formula; symmetry; case; theory; result
Pb4CdS4Te; I4/m; +1% uniaxial strain along [100]; r²SCAN; electron band mass 0.24 m0
rhombohedral Mg2LuSbO6; R3; -; BEEF-vdW; electron band mass 0.41 m0
monoclinic ordered Hf0.5Zr0.5Si2C3; Cm; +2% biaxial strain in the (001) plane; HSE; calculated E_gap 1.2 eV
TiNiAl; P63/mmc; on the lattice of TiPdAl; GGA-PBEsol; θ_D from elastic constants 367.4 K